First-principles data

Calculations on K-doped tetragonal (P42/nmc) Hf₀.₅Zr₀.₅O₂ with K on 6.25% of cation sites and compensating vacancies on 4.69% of O sites (zero pressure, one Hf₁₅Zr₁₅K₂O₆₁ SQS) with r2SCAN+rVV10 (remark: not checked against measurements; the tetragonal cell is distorted, and is tetragonal only on average) yield a Hill-averaged bulk modulus of 198 GPa and a GH of 73 GPa.

Calculations on polar orthorhombic (Pca21) Hf0.5Zr0.5O2 with La on 3.12% of the cation sites and P on 3.12% of the cation sites (stress-free, one quasi-random Hf15Zr15LaPO64 cell) with LDA (remark: not checked against measurements) yield a Hill-averaged bulk modulus of 213 GPa and a GH of 100 GPa.

Calculations on ZrO₂:Eu (Pca2₁, 12.5% cation-site substitution, 3.12% of O sites vacant for charge balance) (zero pressure, one Zr₂₈Eu₄O₆₂ SQS) with PBEsol (remark: not checked against measurements; a more distorted form of the stress-free polar phase is lower) yield a Hill-averaged bulk modulus of 200 GPa and a GH of 84 GPa.

With LDA, we obtain for polar orthorhombic (Pca21) Hf₀.₅Zr₀.₅O₂ with Ba on 3.12% of the cation sites and Ta on 6.25% of the cation sites (zero pressure, one Zr₁₅Hf₁₄Ta₂BaO₆₄ SQS) (remark: not checked against measurements) a Hill-averaged bulk modulus of 217 GPa and a GH of 107 GPa.

With HSE06, we obtain for Hf₀.₅Zr₀.₅O₂:Pr (Pca2₁, 12.5% cation-site substitution, 3.12% of O sites vacant for charge balance) (zero pressure, one Hf₁₄Zr₁₄Pr₄O₆₂ SQS) (remark: not checked against measurements) a Hill-averaged bulk modulus of 187 GPa and a GH of 86 GPa.

With PBEsol, we obtain for Hf₀.₂₅Zr₀.₇₅O₂:La (Pca2₁, 12.5% cation-site substitution, 3.12% of O sites vacant for charge balance) (zero pressure, one Zr₂₁Hf₇La₄O₆₂ SQS) (remark: not checked against measurements; the polar phase is strongly distorted) a Hill-averaged bulk modulus of 189 GPa and a GH of 80 GPa.